{"formula": "GaN(10-10), with one NH2 on each top Ga and one H on each top N", "case": "etch step *Ga + *NH2 + HF(g) + NH3(g) → *Ga-F + NH3(g) + NH3(g) (HF turning NH2 into NH3, with NH3 as the proton's relay), 0.99 nm² cell", "xc": "rev-vdW-DF2//r2SCAN+rVV10", "remark": "not checked against measurements; a barrierless path may exist; a higher saddle may lie on the way; the saddle covers only a later part of the step; the saddle covers only part of the step", "reverse energy barrier ΔE‡ relative to an intermediate [eV]": 0.13}